GaN (gallium mononitride), nitrogen antisite on the gallium site (NGa), charge -2, spin 1, about C1 symmetry, nucleus: Ga with 4 N at 1.91 to 1.95 Å, 4.51 Å from the atom with the most spin by HSE06 (remark: the state is in doubt; the ground state is unsure; the isotropic part lacks core polarization) => ⁶⁹Ga principal hyperfine coupling constant (smallest in magnitude) 6.55 MHz, middle principal value of A(⁶⁹Ga) by magnitude 6.79 MHz, ⁶⁹Ga principal hyperfine coupling constant (largest in magnitude) 8.84 MHz
GaAs (gallium monoarsenide), nitrogen–gallium defect pair (NAs–GaAs), charge -1, spin 1/2, about C1 symmetry, nucleus: Ga with 3 As at 2.44 to 2.48 Å and 1 Ga at 2.50 Å, 2.5 Å from the atom with the most spin by HSE06 (remark: the isotropic part lacks core polarization) => ⁶⁹Ga principal hyperfine coupling constant (smallest in magnitude) 416 MHz, middle principal value of A(⁶⁹Ga) by magnitude 419 MHz, ⁶⁹Ga principal hyperfine coupling constant (largest in magnitude) 591 MHz